| compound | symmetry | system | method | remark | result |
|---|---|---|---|---|---|
| L12 CrPt3 | Pm-3m | As_Cr, sublattice concentration 1/8 | HSE06 | doubtful: the run may have ended in a false, metastable or unconverged electronic or spin state | N(E) within ~0.4 eV of E_F 0.764 states/eV per atom; spin polarisation of the electronic states near the Fermi level 32.89 %; total magnetization of the cell 24.54 Bohr magnetons; highest spin moment of any atom 3.497 Bohr magnetons |
| monoclinic CsGaSe2 | C2 | - | PBEsol | - | lattice parameter a 12.80 angstrom; unit cell dimension b 7.573 angstrom; c 6.270 angstrom |